r2SCAN run on Fe3O4 [I41/amd], point defect Li_Fe (4-fold site), 1 in 12 finished: density of states within about 0.4 eV of the Fermi level = 0.404 states/eV per atom, spin polarisation near the Fermi level = -99.58 %, net spin moment of the cell = 53 μB, largest spin moment on one atom = 4.016 μB
optB88-vdW run on LuAg2O4 [I41/a] finished: density of states within about 0.4 eV of the Fermi level = 0.528 states/eV per atom
PBEsol run on Co2Al5 [P63/mmc], point defect Al_Co[0] (6-fold site), 28-atom cell finished: density of states within about 0.4 eV of the Fermi level = 0.335 states/eV per atom
r2SCAN run on YSc2Rh3 [P4/mmm], point defect Ir_Rh (13-fold site), 1 in 12 finished: density of states within about 0.4 eV of the Fermi level = 0.404 states/eV per atom
PBEsol run on Sc6NbO12 [R-3], point defect V_Sc[0], 38-atom cell finished: density of states within about 0.4 eV of the Fermi level = 0.341 states/eV per atom
PBEsol run on Hf5ZrCo4 [P4/mmm], Ni substituting for Co (14-fold site), 1 in 16 finished: density of states within about 0.4 eV of the Fermi level = 0.979 states/eV per atom, spin polarisation near the Fermi level = -3.85 %, largest spin moment on one atom = 0.644 μB
AM05 run on Ti6GaSi [P-6m2], point defect V_Ti[0] (site 2 of 2), 24-atom cell finished: density of states within about 0.4 eV of the Fermi level = 1.112 states/eV per atom
rev-vdW-DF2 run on Sr2MgRh4As3 [C222] finished: density of states within about 0.4 eV of the Fermi level = 0.561 states/eV per atom